[optB88-vdW//rev-vdW-DF2] (CH3)2NNH2 adsorbed on Pt(111) (remark: the same calculation in rev-vdW-DF2 missed its lab check): adsorption energy, with more negative values meaning stronger binding = -1.76 eV, ΔEf (vs. CH4(g), NH3(g), H2(g)) = 1.61 eV
[transition-state theory on PBEsol] a single Co adatom at an A step (with a square microfacet) of Ru(0001) (remark: the same calculation in r2SCAN+rVV10 missed its lab check on barriers; the prefactor is assumed, and may be tenfold off): kex,down per path (T = 25 °C) = 2.6 s⁻¹, kex,down per path (T = 100 °C) = 720 s⁻¹, kex,down per path (T = 250 °C) = 430000 s⁻¹, kex,down per path (T = 400 °C) = 1.5e+07 s⁻¹
[LAK on r2SCAN geometries] amorphous In-Ga-Zn oxide (In:Ga:Zn = 3:2:1), In atom (bonded to 5 O; to 6 O without the defect; 2.37 Å from the defect) at an O vacancy (charge 0; the missing O was bonded to 2 In and 2 Ga; nearest metals Ga at 1.7 Å, Ga at 1.8 Å, In at 2.0 Å, In at 2.4 Å and In at 3.5 Å) (remark: such values missed their lab check, which had only other elements; a learned potential made the glass; includes a lasting rearrangement of the glass): nuclear quadrupole interaction constant C_Q(¹¹⁵In) = -174 MHz
[r2SCAN+rVV10] MoS2 (P6_3/mmc), 2H, relaxed (pure) shear in the (0001)[2-1-10] system: relative volume change at 8.8% shear strain = 1.2 %, relative volume change at 10.5% shear strain = 1.5 %
[HSE06 hybrid DFT] interstitial In near the interface of amorphous HfO2 on amorphous In3GaZn2O8, 5.3 Å into the amorphous HfO2 from interface 1, bonded to 6 O at charge +3, bonded to 1 Hf + 4 O at charge +1 (remark: one site in one model; a metastable level; includes a wider rearrangement of the stack; the defect moves or rebonds away from this site; not converged with the cell's size; this method missed its lab check): +2/+1 CTL referenced to the VBM of amorphous In3GaZn2O8 = 2.11 eV, thermodynamic transition level (+2/+1), energy below the conduction band minimum of amorphous In3GaZn2O8 = 0.15 eV, +2/+1 CTL referenced to the VBM of amorphous HfO2 = 2.58 eV, thermodynamic transition level (+2/+1), energy below the conduction band minimum of amorphous HfO2 = 2.98 eV
[r2SCAN meta-GGA] ordered Hf0.5Zr0.5O2 (Pc), sulfur-on-oxygen substitution (SO), O site, CN = 2 Hf + 2 Zr, ⟨d⟩ = 2.19 Å, M = 0 μB (q = +4) and 1 μB (q = +3), metastable geometry for q = +3 (remark: it has rearranged away from the named sites; one charge is never the lowest (negative U); this method missed its lab check): trap level Et − Ev (3+/4+) = 1.94 eV, trap depth Ec − Et (3+/4+) = 2.53 eV
[HSE06 on r2SCAN geometries] amorphous In-Ga oxide (In:Ga = 1:5), Ga atom (bonded to 5 O; 1.87 Å from the defect) at an O vacancy (charge +2; the missing O was bonded to 3 Ga; nearest metals Ga at 1.9 Å, Ga at 1.9 Å, Ga at 2.0 Å, Ga at 3.5 Å and Ga at 3.6 Å) (remark: such values missed their lab check; a learned potential made the glass): ⁷¹Ga quadrupolar coupling constant C_Q = -25.2 MHz
[HSE06 hybrid DFT] Si, substitutional zinc next to interstitial cobalt (Zn(Si)–Co(i)), charge 0, spin 1/2, about Cs symmetry, nucleus: Co with 1 Zn at 2.40 Å and 9 Si at 2.46 to 2.84 Å, part of the defect and with the most spin (remark: the ground state is unsure; may be spin-contaminated): Voronoi spin population of the atom = 1.710 electrons, s-projected spin magnetization within the atom's PAW sphere = 0.011 electrons, atomic p spin population ρp (PAW sphere) = 0.008 electrons, atomic d spin population ρd (PAW sphere) = 1.701 electrons
[binary-encounter-Bethe (BEB) theory on G0W0 levels//ωB97X-D3(BJ)] gaseous AlEtCl, name: chloro(ethyl)aluminium (remark: not checked against measurements): Maxwellian electron-impact ionization rate coefficient at Te = 2 eV = 5.3e-16 m³/s, Maxwellian electron-impact ionization rate coefficient at Te = 3 eV = 3.7e-15 m³/s, Maxwellian electron-impact ionization rate coefficient at Te = 5 eV = 2.1e-14 m³/s, Maxwellian electron-impact ionization rate coefficient at Te = 10 eV = 1e-13 m³/s
[r2SCAN molecular dynamics] OH-bearing amorphous InGaZnO4 in reconstructed form, with HCl added at 6.9 per nm², recoil ejection of ZnCl2 from the surface, single trajectory, recoil energy 2.843 eV, whole ZnCl2 group kicked along the outward surface normal, 2 Zn–Cl bonds to the surface, group's Zn atom 2.13 Å below the topmost atom, 1.16 nm² cell, 0 K (remark: may be off, as the trajectory didn't conserve energy well; a learned potential made the glass): perpendicular kinetic energy E⊥ of ZnCl2 at 26.8 fs = 2.41 eV, perpendicular kinetic energy E⊥ of ZnCl2 at 55.3 fs = 1.68 eV, perpendicular kinetic energy E⊥ of ZnCl2 at 92.8 fs = 1.00 eV, perpendicular kinetic energy E⊥ of ZnCl2 at 140.8 fs = 0.58 eV, perpendicular kinetic energy E⊥ of ZnCl2 at 202.3 fs = 0.40 eV, perpendicular kinetic energy E⊥ of ZnCl2 at 271.3 fs = 0.35 eV
[rev-vdW-DF2] Ni(NO)/Ni2Al3(10-11) (Al-terminated) (remark: a ligand is bound by another atom than usual; some starts fell apart, so it may be short-lived): adsorbate net charge from Bader charge analysis = -3.63 e, adsorbate-induced work function change, one adsorbate per 1.21 nm² = 0.40 eV, highest harmonic wavenumber of the adsorbate = 616 cm^-1
[ωB97M-V//ωB97X-D3(BJ)] the gas-phase dissociation BMe2(CH2SiMe3) → BMe(CH2SiMe3) + CH3 (remark: not checked against measurements): bond strength (BDE, 0 K) = 4.48 eV
[RPBE//rev-vdW-DF2] conversion of adsorbed N2H4 to 2 NH2 adsorbates on acac/Ir(211) at a surface ligand density of 1.6 nm⁻², 1.82 nm² cell, acac: acetylacetonate (remark: the layer rearranges into a higher form than its reference, and a lower one may exist; the layer has a lower arrangement that the search missed; the search may have missed a lower arrangement of the layer): transition-state energy relative to the adsorbed reactant = 0.27 eV
[optB88-vdW on rev-vdW-DF2 geometries] uncoated NiAl(110) substrate, ordered monolayer of the carboxylic acid C19H38O2 (R-COOH → RCOO* + ½ H2, R = octadecyl), areal density 4.33 nm⁻², 1-molecule supercell (remark: this kind of calculation missed its lab check; such changes were mostly too negative; noisy by about 0.05 eV): work function difference (coated minus uncoated) = -1.74 eV
[r2SCAN+rVV10] isolated slab with 4 metal-atom layers built from bulk ferroelectric Pca21 ZrO2 in the (011) orientation, 3 adsorbed H2O per face in a 38 Å² cell, negative face given 1 H⁺ taken from the positive face, polar direction c (remark: not checked against measurements): average M–O_2c bond length on the positive polar face = 2.01 Å, average net atomic charge (Bader) of oxygen with 2 cation neighbors at the polarization's positive face = -1.28 e
[HSE06 hybrid DFT] gamma-InSe (R3m), interstitial Mn (remark: a lower state may be missing; less sure for a partly filled d or f shell; this method missed its lab check): trap level Et − Ev (0/2+) = 1.09 eV, trap depth Ec − Et (0/2+) = 0.06 eV
[ωB97X-D3(BJ)] gas-phase formation of SiBr3SiCl3 and HBr from SiBr4 and SiHCl3 by silylation: first reactant's reacting Si–Br bond length = 2.18 Å, BO_Mayer(Si–Br) of the reacting bond in reactant 1 = 1.26, q(Si) (Hirshfeld, reactant 1) = 0.25 e, length of the reacting H–Si bond in the second reactant = 1.47 Å, Mayer bond order (MBO) of the reactive H–Si bond in the second reactant = 0.94
[PBE0-D4//rev-vdW-DF2] gaseous SnC2H6S in the saturated vapor over solid Sn3(Me)6S3, molecular crystal, space group P43212, 4 formula units per primitive cell (remark: the same calculation in rev-vdW-DF2 missed its lab check on differences between like compounds; melting and decomposition are ignored; this method overstates metal-organics' vapor pressures, on average over tenfold): equilibrium mole fraction at the temperature corresponding to a vapor pressure of 1 mmHg = 1.2e-16
[RPBE//r2SCAN+rVV10] fluorinated (111) facet of bixbyite In2O3 carrying 3.4 F per square nanometre, reaction In* + 3 F* + N2H4(g) → In vacancy + InF3(N2H4)(g) at a top In atom (originally bonded to 3 O and 3 F), 1.78 nm² slab cell (remark: not checked against measurements): ΔE_rxn per atom removed (overall reaction) = 2.72 eV
[DD-r2SCAN] θ-Al2O3, nitrogen-on-oxygen substitution next to a silicon-on-aluminum substitution (NO–SiAl), minimum-energy configuration at every charge state (remark: the pair may not be bound; not checked against measurements): trap level Et − Ev (+/2+) = 1.27 eV, ∂(ε(+2/+1) − E_VBM)/∂P = -13 meV/GPa, pressure coefficient of EC − ε(+2/+1) = 58 meV/GPa
[rev-vdW-DF2] AlN(10-10), with one NH2 on each top Al and one H on each top N, band of the symmetric Si-C stretch of CH3 bonded to Si (the higher in wavenumber of 2 such; one mode per cell) at the reacting site after the step N-H* + SiMe3(NMe2) → N-SiMe3* + HNMe2, 0.9 nm² cell (remark: not checked against measurements; the product may have lower forms; less sure, as it couples to atoms that were held): out-of-plane IR intensity per cell = 1.1 km/mol
[PBEsol ΔSCF on r2SCAN geometries] m-HfO2(010) with TiN(001) top and bottom electrodes, O atom (bonded to 1 Si at 1.68 Å and 2 Hf at 2.15 to 2.31 Å; bonded to the added Si; 2.1 Å into the monoclinic HfO2(010) from the electrode's outer plane) at Si on Ti's site (0.5 Å outside the electrode's outer plane) in a stack (remark: atoms' shifts narrowly missed their lab check; one small model of the interface; the stack has a lower, rebuilt form; the oxide's binding energies are probably too high): O 1s CEBE (zero at EF, scale calibrated to one measured line) = 531.36 eV
[DFT-LDA] HfO2 in the tetragonal P42/nmc phase with 6.25% strontium and 12.5% niobium substitution on the cation sublattice, fully relaxed Hf26Nb4Sr2O64 supercell, one special quasi-random structure (remark: the same calculation in r2SCAN+rVV10 missed its lab check; the tetragonal cell is distorted, and is tetragonal only on average; linear only in small fields; functionals disagree widely): average low-frequency dielectric constant at constant strain = 66.5, lowest principal static dielectric constant at constant strain = 19.7, second-largest principal static permittivity at constant strain = 41.1, highest principal component of the static clamped-strain permittivity = 138.8
[HSE06 on r2SCAN geometries] a-GaZnO (Ga:Zn = 1:5), O atom (bonded to 4 Zn; 3.62 Å from the defect) at an O vacancy (charge 0; the missing O was bonded to 1 Ga and 3 Zn; nearest metals Zn at 1.5 Å, Zn at 1.6 Å, Zn at 1.6 Å, Ga at 2.6 Å and Zn at 3.2 Å) (remark: such values missed their lab check; a learned potential made the glass): nuclear quadrupole coupling constant C_Q of ¹⁷O = 2.78 MHz